According to r2SCAN+U, SrNi2(PO4)2 in P-1, #2 has a rms displacement along one axis at 298 K (Sr) of 0.088 Å, a rms displacement along one axis at 298 K (Ni) of 0.082 Å, a rms displacement along one axis at 298 K (P) of 0.069 Å and a rms displacement along one axis at 298 K (O) of 0.090 Å.
At the r2SCAN+rVV10 level, Y2MnSe4 in Fd-3m, #227 shows a rms displacement along one axis at 298 K (Y) of 0.105 Å, a rms displacement along one axis at 298 K (Mn) of 0.109 Å and a rms displacement along one axis at 298 K (Se) of 0.105 Å.
According to r2SCAN+rVV10, SrSn2Cl6·5H2O in C2/c, #15 has a rms displacement along one axis at 298 K (Sr) of 0.124 Å, a rms displacement along one axis at 298 K (Sn) of 0.151 Å, a rms displacement along one axis at 298 K (O) of 0.154 Å, a rms displacement along one axis at 298 K (H) of 0.223 Å and a rms displacement along one axis at 298 K (Cl) of 0.160 Å.
At the r2SCAN+rVV10 level, BaGa2Se4 in Cccm, #66 shows a rms displacement along one axis at 298 K (Ba) of 0.121 Å, a rms displacement along one axis at 298 K (Ga) of 0.111 Å and a rms displacement along one axis at 298 K (Se) of 0.113 Å.
At the r²SCAN level, ScAuGe in P6_3mc, #186 shows a rms displacement along one axis at 298 K (Sc) of 0.087 Å, a rms displacement along one axis at 298 K (Au) of 0.091 Å and a rms displacement along one axis at 298 K (Ge) of 0.081 Å.
At the r²SCAN level, AgCuGaF6 in C2/c, #15 shows a rms displacement along one axis at 298 K (Ag) of 0.132 Å, a rms displacement along one axis at 298 K (Cu) of 0.121 Å, a rms displacement along one axis at 298 K (Ga) of 0.113 Å and a rms displacement along one axis at 298 K (F) of 0.145 Å.
At the r²SCAN level, TlPt2S3 in P-3m1, #164 shows a rms displacement along one axis at 298 K (Tl) of 0.150 Å, a rms displacement along one axis at 298 K (Pt) of 0.099 Å and a rms displacement along one axis at 298 K (S) of 0.107 Å.
According to r²SCAN, Ag2FeSnS4 in I-42m, #121 has a rms displacement along one axis at 298 K (Ag) of 0.177 Å, a rms displacement along one axis at 298 K (Fe) of 0.119 Å, a rms displacement along one axis at 298 K (Sn) of 0.110 Å and a rms displacement along one axis at 298 K (S) of 0.123 Å.
At the r2SCAN+rVV10 level, ordered InSb0.5As0.5 in P-4m2, #115 shows a rms displacement along one axis at 298 K (In) of 0.120 Å, a rms displacement along one axis at 298 K (Sb) of 0.111 Å and a rms displacement along one axis at 298 K (As) of 0.109 Å.
According to r²SCAN, Ba2Sn3O8 in C2/m, #12 has a rms displacement along one axis at 298 K (Ba) of 0.086 Å, a rms displacement along one axis at 298 K (Sn) of 0.070 Å and a rms displacement along one axis at 298 K (O) of 0.089 Å.
At the r²SCAN level, akimotoite (MgSiO3) in R-3 shows a rms displacement along one axis at 298 K (Mg) of 0.064 Å, a rms displacement along one axis at 298 K (Si) of 0.051 Å and a rms displacement along one axis at 298 K (O) of 0.060 Å.
At the r²SCAN level, YCuSe2 in P3m1, #156 shows a rms displacement along one axis at 298 K (Y) of 0.093 Å, a rms displacement along one axis at 298 K (Cu) of 0.122 Å and a rms displacement along one axis at 298 K (Se) of 0.091 Å.
At the r2SCAN+U level, orthorhombic neodymium manganite shows a rms displacement along one axis at 298 K (Nd) of 0.069 Å, a rms displacement along one axis at 298 K (Mn) of 0.064 Å and a rms displacement along one axis at 298 K (O) of 0.079 Å.
According to r²SCAN, LaYCu2O2S2 in P4mm has a rms displacement along one axis at 298 K (La) of 0.074 Å, a rms displacement along one axis at 298 K (Y) of 0.077 Å, a rms displacement along one axis at 298 K (Cu) of 0.145 Å, a rms displacement along one axis at 298 K (O) of 0.081 Å and a rms displacement along one axis at 298 K (S) of 0.097 Å.
At the r²SCAN level, Cs2IrTe3O12 in C2/m shows a rms displacement along one axis at 298 K (Cs) of 0.119 Å, a rms displacement along one axis at 298 K (Ir) of 0.053 Å, a rms displacement along one axis at 298 K (Te) of 0.054 Å and a rms displacement along one axis at 298 K (O) of 0.093 Å.
According to r2SCAN+U+rVV10, CrSiF6·4H2O in P2_1/c, #14 has a rms displacement along one axis at 298 K (Cr) of 0.117 Å, a rms displacement along one axis at 298 K (H) of 0.198 Å, a rms displacement along one axis at 298 K (Si) of 0.110 Å, a rms displacement along one axis at 298 K (O) of 0.144 Å and a rms displacement along one axis at 298 K (F) of 0.148 Å.
At the r²SCAN level, CaCu3Ga2Ta2O12 in Pn-3, #201 shows a rms displacement along one axis at 298 K (Ca) of 0.088 Å, a rms displacement along one axis at 298 K (Cu) of 0.067 Å, a rms displacement along one axis at 298 K (Ga) of 0.059 Å, a rms displacement along one axis at 298 K (Ta) of 0.053 Å and a rms displacement along one axis at 298 K (O) of 0.071 Å.
At the r²SCAN level, alpha′-Ag3In in Pm-3m shows a rms displacement along one axis at 298 K (Ag) of 0.113 Å and a rms displacement along one axis at 298 K (In) of 0.106 Å.
According to r²SCAN, Zr3Ni3Sb4 in I-43d, #220 has a rms displacement along one axis at 298 K (Zr) of 0.077 Å, a rms displacement along one axis at 298 K (Ni) of 0.074 Å and a rms displacement along one axis at 298 K (Sb) of 0.069 Å.
At the r2SCAN+U level, Mn2Ge3O8 in C2/m shows a rms displacement along one axis at 298 K (Mn) of 0.075 Å, a rms displacement along one axis at 298 K (Ge) of 0.061 Å and a rms displacement along one axis at 298 K (O) of 0.073 Å.
At the r²SCAN level, Ba2Nb15O32 in R-3, #148 shows a rms displacement along one axis at 298 K (Ba) of 0.124 Å, a rms displacement along one axis at 298 K (Nb) of 0.073 Å and a rms displacement along one axis at 298 K (O) of 0.082 Å.
According to r2SCAN+rVV10, SiAsSe in Pnna, #52 has a rms displacement along one axis at 298 K (Si) of 0.105 Å, a rms displacement along one axis at 298 K (As) of 0.107 Å and a rms displacement along one axis at 298 K (Se) of 0.122 Å.
At the r²SCAN level, CuCdVO4 in Cmcm, #63 shows a rms displacement along one axis at 298 K (Cu) of 0.160 Å, a rms displacement along one axis at 298 K (Cd) of 0.091 Å, a rms displacement along one axis at 298 K (V) of 0.077 Å and a rms displacement along one axis at 298 K (O) of 0.105 Å.
According to r2SCAN+rVV10, magnesium telluride in P6_3/m, #176 has a rms displacement along one axis at 298 K (Mg) of 0.163 Å and a rms displacement along one axis at 298 K (Te) of 0.163 Å.